Calculated properties

formula & symmetry & system & method & remark & ΔE_f [eV] \\
\hline
La12In3Al & P4/mmm & neutral La vacancy (site 5 of 5), 32-atom cell, from the pure elements & BEEF-vdW & doubtful: it includes the strain energy of another functional's geometry & 1.42 \\
Ga6AlAs6Sb & R3m & Ga_As^{×} defect (site 1 of 6), 42-atom cell, from the pure elements & PBEsol & doubtful & 1.62 \\
NdFe4P12 & Im-3 & neutral Fe vacancy, 34-atom cell, from the pure elements & PBEsol & - & 4.13 \\
CaRuIrSi2 & I-4m2 & V_Ir^{×} defect, 25-atom cell, from the pure elements & rev-vdW-DF2 & doubtful: it includes the strain energy of another functional's geometry & 2.85 \\
Y3Ru2Al9 & Immm & neutral Y vacancy (17-fold site), 42-atom cell, from the pure elements & PET-OMat-S (machine-learned potential) & - & 3.83 \\
BaMg8Al4 & I4/mmm & V_Mg^{×} defect (10-fold site), 52-atom cell, from the pure elements & r2SCAN & doubtful & 0.93 \\
Pd5Se8 & I-4m2 & V_Se^{×} defect (3-fold site), 26-atom cell, Pd-rich & PBEsol & - & 0.45 \\
CoAl4 & I4/mmm & C_i^{×} defect, 25-atom cell, Co-rich & r2SCAN & - & 0.93 \\
ZrCl & - & neutral Cl-on-Zr antisite in a sheet, 36-atom cell, Zr-rich & SOGGA & doubtful: it includes the strain energy of another functional's geometry & 2.90 \\
TiNbW2N4 & Amm2 & V_W^{×} defect (site 2 of 2), 24-atom cell, from the pure elements & PET-OMAD-S (machine-learned potential) & - & 0.15 \\
La2YSb2 & P4/mbm & V_La^{×} defect, 30-atom cell, from the pure elements & r2SCAN+SOC & doubtful: it includes the strain energy of another functional's geometry & 2.13 \\
Co2Ag3Cu2 & Cm & V_Co^{×} defect (next to 5 Ag, 2 Co and 5 Cu), 35-atom cell, from the pure elements & PBEsol & - & 0.07 \\
Ti3NTe & Cmcm & H_i^{×} defect, 30-atom cell, from the pure elements & optPBE-vdW & doubtful: it includes the strain energy of another functional's geometry & -0.29 \\
Sc3Cu4Si2 & P-62m & V_Si^{×} defect, 27-atom cell, from the pure elements & PBEsol & - & 2.53 \\
K2Cu3Ge5O14 & P-1 & V_O^{×} defect (site 6 of 7), 48-atom cell, from the pure elements & HSE06 & - & 3.32 \\
In5As3Sb2 & C2/m & neutral H interstitial, 30-atom cell, from the pure elements & PBEsol & - & 0.31 \\
Mg3CdZn4S8 & Cm & S_i^{×} defect, 32-atom cell, from the pure elements & r2SCAN & - & 1.75 \\
Ta2V2CN3 & P3m1 & H_i^{×} defect, 32-atom cell, from the pure elements & PET-OMat-S (machine-learned potential) & - & 0.13 \\
LaY2Pd9 & P4/mmm & N_i^{×} defect, 24-atom cell, from the pure elements & r2SCAN & - & 1.64 \\
InAlAsSb & Pmn21 & V_As^{×} defect, 32-atom cell, from the pure elements & HSE06 & doubtful: it includes the strain energy of another functional's geometry & 3.28 \\
YGaAl6N8 & P-42m & V_N^{×} defect (next to 3 Al and 1 Ga), 32-atom cell, from the pure elements & HSE06 & doubtful: it includes the strain energy of another functional's geometry & 5.29 \\
ZrIrIn5 & P4/mmm & V_Ir^{×} defect, 28-atom cell, from the pure elements & HSE06 & doubtful: it includes the strain energy of another functional's geometry & 1.45 \\
IrAgBi2O8 & P2/m & neutral O vacancy (site 2 of 3), 24-atom cell, from the pure elements & LDA & doubtful: it includes the strain energy of another functional's geometry & 2.19 \\
Nb10Ge7 & P-31m & H_i^{×} defect, 34-atom cell, Nb-rich & PBEsol & - & -0.34 \\